DFT results

With rev-vdW-DF2, we obtain for HgCdSTe (No. 160) ((0001) biaxial strain, ε = -1%) a computed band-gap energy of 0.00 eV.
Calculations on RbCrI3 (No. 12) with HSE06 yield a computed band-gap energy of 2.05 eV.
With HSE06, we obtain for MnPdSeS3 (Cm) a computed band-gap energy of 0.00 eV.
Calculations on FeTeCl7 (No. 1) with vdW-DF2 yield a computed band-gap energy of 1.08 eV.